## (001)-oriented orthorhombic intermetallic Sc₅TiIn₆ surface [No. 71], 13.3 Å film
HSE results
net magnetization: 0.22 μB/atom

## rhombohedral Sn₂BiSbSe₆ [No. 146]
HSE06+D3(BJ) results
strong-absorption onset (α = 10 μm⁻¹): 1.602 eV
589 nm reflectivity: 38.13 %
refractive index at 589 nm: 4.080
extinction coefficient k at 589 nm: 0.755
refractive index at 193 nm: 1.268
extinction coefficient k at 193 nm: 1.831

## (010)-oriented monoclinic Ca₂Fe₂Ge₂N surface [No. 12], 7.9 Å film
HSE results
remark: doubtful: it includes the strain energy of another functional's geometry
specific surface energy: 1.45 J/m^2

## (101)-oriented tetragonal intermetallic NiCu₂Zn₃ surface [No. 123], 10.4 Å film
DFT-LDA results
N(E) within ~0.2 eV of EF: 0.362 states/eV per atom